As₂Ge₂Te₅ in P3̄m1, No. 164, uniaxial [112̄0] strain of -1.5% | r2SCAN+rVV10 | lowest optical phonon frequency at Γ (imaginary shown as negative) -75.82 cm⁻¹
VCo in Cmmm | SevenNet-l3i5 (machine-learned potential) (remark: doubtful: it relaxed to a cell whose proportions differ from the given one's by over 8%) | lowest optical phonon frequency at Γ (imaginary shown as negative) 123.8 cm⁻¹
Ga4Al2Sb3P3 in P3m1 | DFT-PBEsol | lowest optical phonon frequency at Γ (imaginary shown as negative) 33.17 cm⁻¹ | isotropic average of the lattice thermal conductivity tensor at 300 K 13.52 W m-1 K-1 | κ_ph(300 K) perpendicular to the c axis 16.41 W m-1 K-1 | orientation-averaged phonon thermal conductivity at 300 K for isotopically pure material 13.75 W m-1 K-1
B₂F₁₀Li₃Na in C2/m, No. 12 | HISS | lowest optical phonon frequency at Γ (imaginary shown as negative) -83.97 cm⁻¹
BrCl₂Na in R3̄m, No. 166 | HISS (remark: doubtful: it relaxed to a cell whose proportions differ from the given one's by over 8%) | lowest optical phonon frequency at Γ (imaginary shown as negative) -83.83 cm⁻¹
Ba2CoAgC in P4/mmm | BLYP | lowest optical phonon frequency at Γ (imaginary shown as negative) 38.81 cm⁻¹
8H-CSi | DFT-PBEsol | lowest optical phonon frequency at Γ (imaginary shown as negative) 109.7 cm⁻¹ | isotropic average of the lattice thermal conductivity tensor at 300 K 342.7 W m-1 K-1 | κ_ph(300 K) perpendicular to the c axis 386.3 W m-1 K-1 | c-axis lattice thermal conductivity at 300 K 255.6 W m-1 K-1 | orientation-averaged phonon thermal conductivity at 300 K for isotopically pure material 388.1 W m-1 K-1; vs experiment: CSi (6H, P63mc): thermal conductivity = 4.9 W/(cm K) (single crystal, in the basal plane, 300 K, n-type, N impurity 1e17 per cm3, longitudinal heat flow), thermal conductivity = 273 W/(m K) (single crystal, along c, 300 K, semi-insulating); CSi (α, P63mc): thermal conductivity = 500 W/(m K) (298 K)
MgYScPd2 in I-4m2 | DFT-r2SCAN | lowest optical phonon frequency at Γ (imaginary shown as negative) 76.12 cm⁻¹
GaN₂Sc in R3m, No. 160 | PET-OMat-S (machine-learned potential) | lowest optical phonon frequency at Γ (imaginary shown as negative) 81.76 cm⁻¹
Ba₂Ga in I4/mmm, No. 139 | PET-MAD-S 1.6 (machine-learned potential) | lowest optical phonon frequency at Γ (imaginary shown as negative) 55.69 cm⁻¹
MgO₂Zn in P6̄m2, No. 187, P = 1.5 GPa | DFT-PBEsol | lowest optical phonon frequency at Γ (imaginary shown as negative) 198.1 cm⁻¹ | isotropic average of the lattice thermal conductivity tensor at 300 K 29.50 W m-1 K-1 | κ_ph(300 K) perpendicular to the c axis 23.85 W m-1 K-1 | c-axis lattice thermal conductivity at 300 K 40.80 W m-1 K-1 | orientation-averaged phonon thermal conductivity at 300 K for isotopically pure material 30.74 W m-1 K-1
scheelite CaO₄W, P = 3 GPa | DFT-PBEsol | lowest optical phonon frequency at Γ (imaginary shown as negative) 74.63 cm⁻¹